DFT results

With DFT-LDA, we obtain for rutile HfO₂(001) (slab thickness = 11.2 Å) (remark: doubtful: it includes the strain energy of another functional's geometry) a surface energy γ of 2.28 J/m².
With DFT (PBE), we obtain for ordered Hf₀.₅Ti₀.₅O₂ in No. 141 (remark: doubtful) an average volume per atom of 12.3 Å3/atom.
Calculations on Ba₃B₆Sn₂O₁₆ in No. 2 with MACE-MPA-0 (machine-learned potential) yield a bulk modulus B of 68 GPa.
With WC, we obtain for LaRh₂As₂(100) in No. 129 (slab thickness = 6.5 Å) (remark: doubtful: it includes the strain energy of another functional's geometry) a surface energy γ of 1.29 J/m².